DFT results

When the etch reaction HfF4(s) + 2 Hdmae(g) → HfF2(dmae)2(g) + 2 HF(g) (dmae = 2-dimethylaminoethoxide) of bulk solid phase of HfF₄ (C2/c) is calculated with HSE06-D3(BJ)//r2SCAN+rVV10 (remark: only r2SCAN+rVV10 has a lab check's verdict), the overall reaction energy per atom removed is 2.10 eV.
When the etch reaction 1/2 Al2O3(s) + 3 HCl(g) + 2 PEt3(g) → AlCl3(PEt3)2(g) + 1.5 H2O(g) of bulk solid phase of Al₂O₃ (R-3c) is calculated with RPBE//r2SCAN+rVV10 (remark: only r2SCAN+rVV10 has a lab check's verdict), the overall reaction energy per atom removed is -0.81 eV.
We ran r2SCAN+rVV10 on the etch reaction 1/2 Y2O3(s) + 3 Hdmae(g) → Y(dmae)3(g) + 1.5 H2O(g) (dmae = 2-dimethylaminoethoxide) of bulk Y2O3 (Ia-3) and found that its overall reaction energy per atom removed is 1.05 eV.
When the reaction Sn* + 4 F* + 4 iPrOH(g) → Sn vacancy + Sn(OiPr)4(g) + 4 HF(g) at a top Sn atom (originally bonded to 5 O and 1 F) on fluorinated (110) face of rutile-phase SnO₂ carrying 9.3 fluorine atoms per square nanometer (simulation cell with a 1.29 nm² cross-section parallel to the surface) is calculated with r2SCAN+rVV10 (remark: this method missed its lab check on which materials etch; sensitive to the slab's thickness), the overall reaction energy per atom removed is 6.95 eV.
We ran r2SCAN+rVV10 on the reaction Y* + 3 F* + 2 HCl(g) → YFCl2(g) + 2 HF(g) at the added Y atom (originally bonded to 6 F) on YF₃(010) with a single YF₃ unit added (simulation cell with a 1.66 nm² cross-section parallel to the surface) (remark: this method missed its lab check on which materials etch) and found that its overall reaction energy per atom removed is 3.53 eV.
When the etch reaction AgCl(s) + DME(g) → AgCl(DME)(g) (DME = 1,2-dimethoxyethane) of bulk solid phase of AgCl (Fm-3m) is calculated with rev-vdW-DF2//r2SCAN+rVV10 (remark: only r2SCAN+rVV10 has a lab check's verdict), the overall reaction energy per atom removed is 1.01 eV.
When the reaction Zr* + 4 Htfac(g) → Zr vacancy holding 4 H + Zr(tfac)4(g) (tfac = trifluoroacetylacetonate) at a top Zr atom (originally bonded to 6 O) on bare m-ZrO₂(1̄11) surface (simulation cell with a 1.33 nm² cross-section parallel to the surface) is calculated with ωB97M-V//r2SCAN+rVV10 (remark: r2SCAN+rVV10 missed its lab check on which materials etch), the overall reaction energy per atom removed is -2.90 eV.
We ran r2SCAN+rVV10 on the reaction Pb* + 2 F* + 2 Ga(NMe2)3(g) → Pb vacancy + Pb(NMe2)2(g) + 2 GaF(NMe2)2(g) at a top Pb atom (originally bonded to 7 F) on (111)-oriented β-PbF₂ surface (simulation cell with a 1.35 nm² cross-section parallel to the surface) (remark: this method missed its lab check on which materials etch; may include a rearrangement of the surface; the vacancy's form may be peculiar to r2SCAN+rVV10) and found that its overall reaction energy per atom removed is 3.11 eV.
We ran r2SCAN+rVV10 on the reaction Ga* + 3 F* + 3 Hdmae(g) → Ga vacancy + Ga(dmae)3(g) + 3 HF(g) (dmae = 2-dimethylaminoethoxide) at a top Ga atom (originally bonded to 3 F and 2 O) on fluorinated β-Ga₂O₃(010) with 11.6 F/nm² (simulation cell with a 1.37 nm² cross-section parallel to the surface) (remark: this method missed its lab check on which materials etch; the surface is metastable, as it has a lower form) and found that its overall reaction energy per atom removed is 4.18 eV.
We ran RPBE//r2SCAN+rVV10 on the reaction Fe* + 2 HCl(g) + 2 pyridine(g) → FeCl2(py)2(g) + H2(g) (py = pyridine) at the added Fe atom (originally bonded to 4 Fe) on Fe(110) with a single adatom (simulation cell with a 1.44 nm² cross-section parallel to the surface) (remark: not checked against measurements) and found that its overall reaction energy per atom removed is -1.88 eV.
When the etch reaction LiF(s) + CH3COOH(g) → Li(CH3COO)(g) + HF(g) of bulk solid phase of LiF (Fm-3m) is calculated with HSE06-D3(BJ)//r2SCAN+rVV10 (remark: only r2SCAN+rVV10 has a lab check's verdict), the overall reaction energy per atom removed is 2.71 eV.
When the reaction Pd* + 2 Cl* + 2 HI(g) → Pd vacancy + PdI2(g) + 2 HCl(g) at a top Pd atom (originally bonded to 4 Cl) on α-PdCl2(110) (1.55 nm² cell) is calculated with rev-vdW-DF2//r2SCAN+rVV10 (remark: r2SCAN+rVV10 missed its lab check on which materials etch; another spin state is close in energy), the overall reaction energy per atom removed is 3.33 eV.
We ran rev-vdW-DF2//r2SCAN+rVV10 on the reaction Cu* + 2 Cl* + 2 CH3COOH(g) → Cu vacancy + Cu(CH3COO)2(g) + 2 HCl(g) at a top Cu atom (originally bonded to 4 Cl) on CuCl₂(001) (simulation cell with a 1.67 nm² cross-section parallel to the surface) (remark: r2SCAN+rVV10 missed its lab check on which materials etch; a lower magnetic state may exist; its electronic state is in doubt) and found that its overall reaction energy per atom removed is 3.07 eV.
We ran HSE06-D3(BJ)//r2SCAN+rVV10 on the reaction Ga* + 3 F* + 2 Si(CH3)3(OCH3)(g) → GaF(OCH3)2(g) + 2 SiF(CH3)3(g) at the added Ga atom (originally bonded to 6 F) on GaF₃(011̄2) with a single GaF₃ unit added (simulation cell with a 2.01 nm² cross-section parallel to the surface) (remark: r2SCAN+rVV10 missed its lab check on which materials etch) and found that its overall reaction energy per atom removed is 1.93 eV.
When the etch reaction TiO2(s) + 4 CH3COOH(g) → Ti(CH3COO)4(g) + 2 H2O(g) of bulk solid phase of TiO₂ (I41/amd) is calculated with rev-vdW-DF2//r2SCAN+rVV10 (remark: only r2SCAN+rVV10 has a lab check's verdict; the last uptake includes an O atom's return to its site), the overall reaction energy per atom removed is 0.40 eV.
We ran ωB97M-V//r2SCAN+rVV10 on the reaction Al* + 3 F* + HCOOH(g) → Al vacancy + AlF2(HCOO)(g) + HF(g) at a top Al atom (originally bonded to 6 F) on α-AlF3(01-12) at its sixfold site (1.92 nm² cell) (remark: r2SCAN+rVV10 missed its lab check on which materials etch) and found that its overall reaction energy per atom removed is 5.19 eV.
We ran HSE06-D3(BJ)//r2SCAN+rVV10 on the etch reaction ScF3(s) + iPrOH(g) → ScF2(OiPr)(g) + HF(g) of bulk solid phase of ScF₃ (Pm-3m) (remark: only r2SCAN+rVV10 has a lab check's verdict) and found that its overall reaction energy per atom removed is 4.14 eV.
We ran rev-vdW-DF2//r2SCAN+rVV10 on the reaction Co* + 2 CF3COOH(g) → Co vacancy holding 2 H + Co(CF3COO)2(g) at a top Co atom (originally bonded to 5 O) on bare CoO(100) (1.42 nm² cell) (remark: r2SCAN+rVV10 missed its lab check on which materials etch; a structure isn't fully relaxed; its electronic state is in doubt) and found that its overall reaction energy per atom removed is 0.02 eV.
When the reaction Hf* + 4 F* + Sn(acac)2(g) → Hf vacancy + HfF3(acac)(g) + SnF(acac)(g) at a top Hf atom (originally bonded to 6 F) on HfF₄(1̄11) (simulation cell with a 1.78 nm² cross-section parallel to the surface) is calculated with r2SCAN+rVV10 (remark: this method missed its lab check on which materials etch), the overall reaction energy per atom removed is 2.43 eV.
When the reaction La* + 3 Cl* + CF3COOH(g) → La vacancy + LaCl2(CF3COO)(g) + HCl(g) at a top La atom (originally bonded to 8 Cl) on LaCl₃(101̄0) (simulation cell with a 1.96 nm² cross-section parallel to the surface) is calculated with rev-vdW-DF2//r2SCAN+rVV10 (remark: r2SCAN+rVV10 missed its lab check on which materials etch), the overall reaction energy per atom removed is 4.24 eV.
When the reaction Cd* + 2 F* + 2 HBr(g) → Cd vacancy + CdBr2(g) + 2 HF(g) at a top Cd atom (originally bonded to 7 F) on CdF₂(111) (simulation cell with a 1.50 nm² cross-section parallel to the surface) is calculated with ωB97M-V//r2SCAN+rVV10 (remark: r2SCAN+rVV10 missed its lab check on which materials etch), the overall reaction energy per atom removed is 2.49 eV.
We ran RPBE//r2SCAN+rVV10 on the reaction Co* + 2 Cl* + 2 Hacac(g) → Co(acac)2(g) + 2 HCl(g) at the added Co atom (originally bonded to 4 Cl) on CoCl₂(101̄4) with a single CoCl₂ unit added (simulation cell with a 1.49 nm² cross-section parallel to the surface) (remark: r2SCAN+rVV10 missed its lab check on which materials etch; another spin state is close in energy; its electronic state is in doubt) and found that its overall reaction energy per atom removed is 0.27 eV.
We ran rev-vdW-DF2//r2SCAN+rVV10 on the reaction Sr* + 2 F* + 2 CO(g) → Sr vacancy + SrF2(CO)2(g) at a top Sr atom (originally bonded to 7 F) on SrF2(111) (1.29 nm² cell) (remark: not checked against measurements) and found that its overall reaction energy per atom removed is 5.60 eV.
When the reaction Zr* + 4 F* + HI(g) → Zr vacancy + ZrF3I(g) + HF(g) at a top Zr atom (originally bonded to 6 F) on non-crystalline ZrF₄ (simulation cell with a 1.39 nm² cross-section parallel to the surface) is calculated with rev-vdW-DF2//r2SCAN+rVV10 (remark: r2SCAN+rVV10 missed its lab check on which materials etch; one site of one small amorphous model), the overall reaction energy per atom removed is 2.76 eV.
When the etch reaction MgCl2(s) + 2 CH3SH(g) → Mg(SCH3)2(g) + 2 HCl(g) of bulk solid phase of MgCl₂ (R-3m) is calculated with rev-vdW-DF2//r2SCAN+rVV10 (remark: only r2SCAN+rVV10 has a lab check's verdict), the overall reaction energy per atom removed is 4.12 eV.
When the reaction Cr* + 3 F* + 3 CH4(g) → Cr vacancy + Cr(CH3)3(g) + 3 HF(g) at a top Cr atom (originally bonded to 5 F) on CrF₃(011̄2), fivefold site (simulation cell with a 1.27 nm² cross-section parallel to the surface) is calculated with RPBE//r2SCAN+rVV10 (remark: r2SCAN+rVV10 missed its lab check on which materials etch; includes a rearrangement of the surface; its electronic state is in doubt), the overall reaction energy per atom removed is 8.05 eV.
When the reaction Sn* + 4 F* + CO(g) → Sn vacancy + SnF4(CO)(g) at a top Sn atom (originally bonded to 6 F) on SnF₄(001) (simulation cell with a 1.65 nm² cross-section parallel to the surface) is calculated with RPBE//r2SCAN+rVV10 (remark: not checked against measurements), the overall reaction energy per atom removed is 1.38 eV.
We ran ωB97M-V//r2SCAN+rVV10 on the reaction Ca* + 2 HCl(g) + 2 NH3(g) → Ca vacancy holding 2 H + CaCl2(NH3)2(g) at a top Ca atom (originally bonded to 5 O) on bare CaO(100) (1.37 nm² cell) (remark: not checked against measurements) and found that its overall reaction energy per atom removed is -1.85 eV.
We ran r2SCAN+rVV10 on the etch reaction MgO(s) + 2 iPrOH(g) → Mg(OiPr)2(g) + H2O(g) of bulk MgO (Fm-3m) and found that its overall reaction energy per atom removed is 3.26 eV.
We ran r2SCAN+rVV10 on the reaction In* + 3 F* + 2 Hacnac(g) → In vacancy + InF(acnac)2(g) + 2 HF(g) (acnac = 4-iminopent-2-en-2-olate) at a top In atom (originally bonded to 6 F) on InF₃(011̄2) (simulation cell with a 1.17 nm² cross-section parallel to the surface) (remark: this method missed its lab check on which materials etch) and found that its overall reaction energy per atom removed is 3.78 eV.
When the etch reaction ZnF2(s) + 2 Hdmae(g) → Zn(dmae)2(g) + 2 HF(g) (dmae = 2-dimethylaminoethoxide) of bulk ZnF2 (P42/mnm) is calculated with rev-vdW-DF2//r2SCAN+rVV10 (remark: only r2SCAN+rVV10 has a lab check's verdict), the overall reaction energy per atom removed is 1.91 eV.
We ran rev-vdW-DF2//r2SCAN+rVV10 on the etch reaction BaF2(s) + CO(g) → BaF2(CO)(g) of bulk solid phase of BaF₂ (Fm-3m) (remark: only r2SCAN+rVV10 has a lab check's verdict) and found that its overall reaction energy per atom removed is 3.45 eV.